Calculated properties

## a-SiO2 functionalized with OH at 4.1 groups/nm², O atom (in a molecule with no bond to the surface; bonded to 2 H; accepting an H bond from O, donating an H bond to O) of intact adsorbed H2O, coverage 0.69 per nm²
HSE06 ΔSCF on r²SCAN+rVV10 geometries results
remark: not checked against measurements; one small patch, and a learned potential made the glass; the surface is metastable, as it has a lower form
O 1s chemical shift referenced to the oxygen atom bonded to 2 H in the free H2O molecule: -0.73 eV

## amorphous InGaZnO4, O atom (of a hydroxyl; neighbours Zn at 2.00 Å (which has 4 O), Zn at 2.15 Å (4 O), In at 2.18 Å (6 O); H at 0.979 Å; 0.98 Å from the defect) at interstitial H (charge +1; as a hydroxyl; nearest metals Zn at 2.5 Å, Zn at 2.5 Å, In at 2.6 Å, Zn at 2.7 Å and Ga at 3.1 Å)
r²SCAN with half a core hole results
remark: such values missed their lab check; a learned potential made the glass; includes a lasting rearrangement of the glass
O K-edge XAS onset shift vs. the same atom in the defect-free structure: 1.74 eV
O K-edge XANES centroid shift (same atom, with defect minus without): 1.41 eV